Hf3TiC4 (P4/mmm, No. 123)
functional: SCAN
formation energy: -1.05 eV/atom

MoSSe (Cm)
functional: HSE06+D3(BJ)
V/N: 17.7 Å³ per atom

Y4TeSe3F4 (Cm, No. 8)
functional: DFT (PBEsol)
remark: doubtful
electron effective mass: 0.49 mₑ

MnSn2 (I4/mcm, No. 140)
functional: r2SCAN+SOC
total magnetic moment per atom: 1.17 μB/atom

Au2Cu (I4/mmm, No. 139)
functional: r2SCAN meta-GGA
lowest Γ-point phonon frequency excluding acoustic modes (imaginary reported as negative): 70.53 cm-1
ab-plane electron-phonon resistivity at 300 K: 3.217 micro-ohm cm
phonon-limited resistivity along the c axis at 300 K: 3.653 micro-ohm cm
electron-phonon coupling strength λ: 0.219
electron mean free path (EMFP) at 300 K: 26.21 nm

KBiF4 (P4/mmm)
functional: r2SCAN meta-GGA
lowest Γ-point phonon frequency excluding acoustic modes (imaginary reported as negative): 53.17 cm-1

Sr2Lu2AgAuS6 (Amm2)
functional: r2SCAN meta-GGA
avg. distance from Ag to its 4 NNs: 2.494 Å

PtNiGe2Si2 (R-3m, No. 166)
functional: HISS
mean density of states in a window of roughly ±0.2 eV centred on EF: 0.248 states/eV per atom

In3GaP3Sb (R3m, No. 160), on the lattice of In3GaAs3Sb
functional: r2SCAN meta-GGA
lowest Γ-point phonon frequency excluding acoustic modes (imaginary reported as negative): 42.24 cm-1

Co5IrNi3 (P31m, No. 157)
functional: PBEsol+DMFT
largest paramagnetic-state d-shell local moment at long times: 0.882 μB
largest instantaneous d-electron local moment: 1.661 μB
mass enhancement factor: 2.157

BaCa3Se4 (P4/mmm, No. 123)
functional: DFT (PBEsol)
bulk modulus K: 47 GPa

TiAl3 (P4/mmm)
functional: DFT (PBEsol)
mean density of states in a window of roughly ±0.2 eV centred on EF: 0.765 states/eV per atom
mean Fermi speed: 3.952 10⁵ m/s
orientationally averaged unscreened plasma frequency: 5.159 eV
in-plane Drude plasma frequency: 5.130 eV
c-axis Drude plasma frequency: 5.216 eV
orientationally averaged ρλ figure of merit: 9.662 10⁻¹⁶ Ω m²

AlInGa4PAs5 (Pmm2)
functional: GFN1-xTB (tight binding)
polycrystalline P-wave velocity: 4.496 km s⁻¹
aggregate shear-wave velocity VS: 2.366 km s⁻¹
elastic-constant Debye temperature TD: 274.9 K

Zr4N3 (I4/mmm, No. 139)
functional: r2SCAN meta-GGA
V/N: 13.9 Å³ per atom

CsK2Br3 (P-3m1)
functional: DFT-LDA
remark: doubtful: it includes the strain energy of another functional's geometry
formation energy: -1.97 eV/atom

Ca2ZnH3O3F3 (Cm, No. 8)
functional: r2SCAN meta-GGA
remark: doubtful
mh* (harmonic average over directions): 4.186 mₑ

AlNbO4 (Cmmm)
functional: r2SCAN0
theoretical direct band gap: 4.129 eV

RuCo3Al4 (P4/mmm, No. 123)
functional: DFT-LDA
mean density of states in a window of roughly ±0.2 eV centred on EF: 0.382 states/eV per atom

Ba2Zn4Al2SiGe (Amm2, No. 38)
functional: PET-OMat-S (machine-learned potential)
aggregate shear-wave velocity VS: 2.485 km s⁻¹
elastic-constant Debye temperature TD: 291.1 K

Nb4VCN4 (P-6m2)
functional: HSE12s+SOC
mean density of states in a window of roughly ±0.2 eV centred on EF: 0.225 states/eV per atom

Hf4C3N (Cmmm, No. 65)
functional: HSE06 hybrid DFT
remark: doubtful: it includes the strain energy of another functional's geometry
formation energy: -1.31 eV/atom

Ga2AlBAs4 (P-42m, No. 111)
functional: PET-OMAD-S (machine-learned potential)
bulk modulus K: 75 GPa

Ba2AsTaO6 (Fm-3m, No. 225)
functional: DFT-LDA
remark: doubtful: it includes the strain energy of another functional's geometry
formation energy: -2.88 eV/atom

Nb5Ru (P4/mmm, No. 123), +1.6% uniaxial strain along [100], other dimensions held
functional: r2SCAN meta-GGA
average nearest-neighbor distance: 2.819 Å
smallest first-neighbour distance of niobium: 2.791 Å
largest Nb–ligand distance in the first coordination shell: 3.349 Å

Nb4V2C3 (P31m, No. 157)
functional: HSE06 hybrid DFT
V/N: 12.8 Å³ per atom

ScTa3Zr2 (P-62m)
functional: DFT (PBEsol)
V/N: 19.8 Å³ per atom

GaAlB2N4 (Pm, No. 6)
functional: HSE06 hybrid DFT
theoretical direct band gap: 5.488 eV

YAlO3 (Pmc2_1, No. 26)
functional: DFT (PBEsol)
modulus of rigidity (Hill average): 79.85 GPa
Young's modulus (Voigt–Reuss–Hill average): 201.1 GPa
νH: 0.259
polycrystalline P-wave velocity: 6.999 km s⁻¹
aggregate shear-wave velocity VS: 3.989 km s⁻¹
experimental value: YAlO3 (perovskite structure, Pnma): longitudinal speed of sound = 8.12 km/s (polycrystal), transverse speed of sound = 4.57 km/s (polycrystal)

LaScS3 (Cmcm)
functional: DD-RSH-CAM
theoretical Eg: 1.51 eV

W2Mo3C5 (P-6m2, No. 187)
functional: r2SCAN+rVV10
formation energy: -0.23 eV/atom

InGa3SbAs3 (Pm, No. 6)
functional: HSE06 hybrid DFT
electron effective mass: 0.04 mₑ

Pb3CaTe4 (Cmmm, No. 65)
functional: BEEF-vdW
formation energy: -0.73 eV/atom